Computed values

Compound & Space group & Case & Functional & Result \\
\hline
In2Ga2NAs3 & Pm & +0.5% biaxial strain in the (100) plane & GGA-PBEsol & distance from In to its farthest first-shell neighbor 2.217 Å; out-of-plane strain normal to (100) -0.274 % \\
barium indium niobium oxide Ba4InNbO8 & C2/m & P = 12 GPa & r²SCAN & distance from In to its farthest first-shell neighbor 2.170 Å; ΔV/V_0 -8.378 % \\
InB7N8 & Cmm2 & P = 8 GPa & rev-vdW-DF2 & distance from In to its farthest first-shell neighbor 1.884 Å; ΔV/V_0 -12.30 % \\
InScSiGeO7 & P1 & -2.4% biaxial strain parallel to (001) & GGA-PBEsol & distance from In to its farthest first-shell neighbor 2.272 Å; out-of-plane strain normal to (001) 2.403 % \\
CuIn2 intermetallic & Amm2 & P = 1.5 GPa & GGA-PBEsol & distance from In to its farthest first-shell neighbor 3.281 Å; ΔV/V_0 -2.489 % \\
scandium indium gallium nitride ScIn2GaN4 & Cmmm & - & GGA-PBE & distance from In to its farthest first-shell neighbor 2.303 Å \\
In6AlAs4Sb3 & Imm2 & +0.5% biaxial strain in the (001) plane & DFT-LDA & distance from In to its farthest first-shell neighbor 2.768 Å; out-of-plane strain normal to (001) -0.573 % \\
In2NAs & Pmn21 & +3.6% biaxial strain parallel to (001) & GGA-PBE & distance from In to its farthest first-shell neighbor 2.332 Å; out-of-plane strain normal to (001) -2.746 % \\
GaIn2P2As & Imm2 & - & GGA-PBE & distance from In to its farthest first-shell neighbor 2.639 Å \\
In4PAs2Sb & Pm & -2% strain applied along the [010] axis & DFT-LDA & distance from In to its farthest first-shell neighbor 2.764 Å; mean transverse normal strain 0.560 % \\
GaInBSb3 & Cm & -1% strain applied along the [010] axis & GGA-PBE & distance from In to its farthest first-shell neighbor 2.864 Å; mean transverse normal strain 0.206 % \\
silver indium telluride AgIn5Te8 & C2 & P = 1 GPa & GGA-PBEsol & distance from In to its farthest first-shell neighbor 2.859 Å; ΔV/V_0 -3.317 % \\